Formula, Symmetry, System, Functional, Remark, Result
α-cristobalite SiO2(101) with 4.9 single silanols per nm², -, "reaction O-AlMeCl* + H2O → O-AlMe(OH)* + HCl (co-reactant's ligand exchange; following O-H* + AlMe2Cl → O-AlMeCl* + CH4; the grafted Al is bonded to one O and one OH of the surface), 1.63 nm² cell", HSE06-D3(BJ)//r²SCAN+rVV10, not checked against measurements, "ΔE from infinitely separated reactants to infinitely separated products 0.22 eV; reaction energy ΔE from non-interacting reactants to adsorbed products, desorption not included -0.07 eV; energy required to desorb the gaseous product 0.29 eV"
Al1 Ga3 P4, "P-43m, no. 215", "C at the P position (C_P), alloy with ordered site occupancies", r²SCAN with HSE06 band edges, this method missed its lab check, most positive stable charge 0.00 e; minimum stable charge state -1 e
amorphous gallium-zinc oxide (1:5 Ga:Zn), -, "Zn atom (bonded to 4 O; to 3 O without the defect; 2.67 Å from the defect) at interstitial H (charge -1; as a hydroxyl; nearest metals Zn at 2.4 Å, Ga at 2.4 Å, Zn at 2.5 Å, Zn at 2.7 Å and Zn at 2.7 Å)", DFT-r2SCAN, "such values missed their lab check; a learned potential made the glass; metals trap two of the electrons, and in HSE06 such forms are almost never as stable as charge +1; includes a lasting rearrangement of the glass", C_Q(⁶⁷Zn) 19.2 MHz; asymmetry ηQ of the quadrupole coupling tensor 0.77
GaN(10-10) with each surface Ga terminated by one F and each surface N by one H, -, "etch step *NH + HI(g) → I (on 1 Ga) + *NH-H (HI splitting its H-I bond), supercell cross-section 0.99 nm²", r²SCAN+rVV10, -, "r(N–H) (newly formed bond, product) 1.02 angstrom"